Computed values

| compound | symmetry | case | method | remark | ΔE_sub [eV] |
|---|---|---|---|---|---|
| Ru5Rh7 | P2/m | Pd substituting for Rh (next to 5 Rh and 7 Ru), 1 in 14 | HSE06 | - | 0.44 |
| D022 TiAl3 | - | Pb substituting for Al (site 1 of 2), 1 out of 27 | r2SCAN | - | 1.58 |
| NiAs-type SnCu | #194 | Mg substituting for Sn, 1 out of 16 | PBEsol | - | -0.02 |
| ZrTi7N8 | Cmmm | O substituting for N (site 1 of 3), 1 in 16 | HSE06 | doubtful: it includes the strain energy of another functional's geometry | -1.58 |
| MoAl4 | Cm | Cu substituting for Mo (10-fold site), 1 in 6 | r2SCAN | - | 1.55 |
| Ge5Si3C6 | Cm | P substituting for Ge (site 4 of 5), 1 in 15 | r2SCAN | - | 0.52 |
| Co2NiAg | I4/mmm | Al substituting for Co, 1 in 18 | PET-OMat-S (machine-learned potential) | - | -1.36 |
| In4Al3P2As5 | #1 | Sn substituting for As (site 2 of 5), 1 out of 10 | HSE06 | doubtful: it includes the strain energy of another functional's geometry | 2.09 |
| Sr3AsClBr2 | P4/mmm | I substituting for Br, 1 in 8 | PBEsol | - | 0.71 |
| Mn4Ir7Ge6 | #229 | Mg substituting for Mn, 1 out of 8 | r²SCAN+rVV10 | not the ground state; doubtful: it includes the strain energy of another functional's geometry | -0.42 |
| MgY3Cu8 | #8 | Ag substituting for Cu (site 3 of 4), 1 out of 24 | HSE06 | - | 0.05 |
| CuAsTe3 | #4 | Bi substituting for As, 1 out of 8 | HSE06 | - | -0.68 |
| 1T-SnSe2 | - | Pd substituting for Sn, 1 out of 9 | PET-OMat-S (machine-learned potential) | doubtful: it includes the strain energy of another functional's geometry | 0.14 |
| Sc2Fe3Al | #194 | Zr substituting for Sc, 1 out of 12 | MACE-MPA-0 (machine-learned potential) | - | -0.04 |
| YRh2PtB | #10 | La substituting for Y, 1 out of 6 | GAM | doubtful: it includes the strain energy of another functional's geometry | 0.42 |
| Zr3V3C | #227 | B substituting for C, 1 out of 4 | PET-MAD-S 1.6 (machine-learned potential) | - | 1.33 |
| InFeB2O6 | #148 | Hg substituting for In, 1 out of 7 | PBEsol | not the ground state | 3.98 |
| Pt2Sn3 | R-3c | Pb substituting for Sn, 1 in 18 | PBEsol | - | 0.58 |
| Ti5MnIr6 | #10 | Ta substituting for Ti (next to 8 Ir and 4 Ti), 1 out of 10 | r²SCAN+rVV10 | not the ground state; doubtful: it includes the strain energy of another functional's geometry | 0.83 |
| CaCuAs | P31m | Cd substituting for Cu, 1 in 9 | PET-OMat-S (machine-learned potential) | - | 0.28 |
| MgCd2Zn2O5 | #8 | Hg substituting for Zn (site 2 of 2), 1 out of 6 | LDA | doubtful: it includes the strain energy of another functional's geometry | 2.64 |
| chalcopyrite CuAlS2 | #122 | Se substituting for Al, 1 out of 8 | r2SCAN | - | 5.13 |
| MgPd5 | #155 | Ni substituting for Pd (next to 2 Mg and 10 Pd), 1 out of 20 | MACE-MPA-0 (machine-learned potential) | - | 0.46 |
| H8CdCuO4Cl4 | P-1 | Br substituting for Cl (2-fold site), 1 in 12 | BEEF-vdW | doubtful: it includes the strain energy of another functional's geometry | 0.36 |
| Ca4Bi2Sb | I-42d | Cd substituting for Bi, 1 in 8 | HSE06 | - | 0.19 |
| ZnO2 | #205 | Ga substituting for Zn, 1 out of 16 | r2SCAN | doubtful: a missing or small moment may come from starting with too little spin, or none | 1.22 |
| TiSn3S7Se | R3m | Bi substituting for Sn, 1 in 6 | PBEsol | - | 0.91 |
| FeNiGa2 | #123 | Zn substituting for Fe, 1 out of 8 | r2SCAN | doubtful: the cells may be in different spin or electronic states, so their differences needn't come from the stated change | -1.05 |
| Hf2Sb | #139 | Si substituting for Sb, 1 out of 16 | MACE-MPA-0 (machine-learned potential) | - | 0.14 |
| Ag3Cu2InSn2 | #6 | Au substituting for Ag (next to 2 Ag, 4 Cu, 2 In and 3 Sn), 1 out of 12 | PBEsol | - | -0.33 |
| delafossite CuAlO2 | R-3m | Ir substituting for Al, 1 in 7 | BLYP | doubtful: it includes the strain energy of another functional's geometry | 6.93 |
| Heusler TiCu2Al | - | Co substituting for Al, 1 out of 8 | PET-OMat-S (machine-learned potential) | - | 1.06 |